Calculated properties

crystal	symmetry	case	theory	net moment [μB/atom]
NaRuBiSbO6	R3	+1.2% biaxial strain in the (0001) plane	optPBE-vdW	0.10
La2FeAlO6	C2/m	+2% biaxial strain in the (001) plane	optB88-vdW	0.50
TiMnIrNi	P42/mmc	on the lattice of TiMnIrRu	r2SCAN+rVV10	1.04
IrAgCoCu	P3m1	-	revTPSS	0.61